Within r2SCAN+rVV10, monoclinic C$_{10}$H$_{11}$MnO$_{3}$ (P2$_{1}$/m, monoclinic) is found to have a 2p orbital population per O atom (occupied states) of 4.4 and a band center ε_2p − E$_{VBM}$ of occupied O states of -5.86 eV.